{"compound": "skutterudite IrSb3", "method": "vdW-DF3-opt2", "compressional wave velocity vp [km s⁻¹]": 4.48, "shear-wave speed [km s⁻¹]": 2.59, "T_Debye [K]": 289, "expt.": "longitudinal speed of sound = 4675 m/s (skutterudite, 298 K, ultrasonic), transverse speed of sound = 2717 m/s (skutterudite, 298 K, ultrasonic), Debye temperature = 303 K (skutterudite)"}